The (100) surface plane of In2Ga3AsSb4 in No. 44 (6.6 Å film) was studied in WC, where its ionisation energy equals 4.47 eV.

Within HSE06, the (010) surface plane of BaCaO2 in No. 62 (9.2 Å film) is found to have an ionisation energy of 2.87 eV.

Within r²SCAN+D4, the (001) surface of LaSbO4 in C2/c (6.1 Å film) is found to have an ionisation energy of 5.82 eV.

Within r2SCAN, the (10-10) surface of KN3 in R-3m (10.7 Å film) is found to have an ionisation energy of 3.93 eV.